- Ru segregated at the Σ7 (321)[-111] symmetric tilt grain boundary in fcc Ir, solute on the Ir site 2.5 Å away from the interface plane, boundary area of 0.83 nm² per solute atom: r2SCAN (remark: this method missed its lab check) solute segregation energy, referenced to a substitutional site in bulk Ir (negative values favour segregation) 0.11 eV